Simulation summary

BaRhGe (P4/nmm) by r2SCAN+rVV10 -> Ge 4p electron count per atom (filled states) 3.2, mean energy of the filled germanium 4p states measured from the Fermi level -3.00 eV
Rh2MnIn (P4/mmm) by r2SCAN -> Rh 4d electron count per atom (filled states) 8.5, mean energy of the filled rhodium 4d states measured from the Fermi level -2.20 eV, Mn 3d electron count per atom (filled states) 5.4, mean energy of the filled manganese 3d states measured from the Fermi level -2.79 eV, In 5s electron count per atom (filled states) 1.1, mean energy of the filled indium 5s states measured from the Fermi level -6.63 eV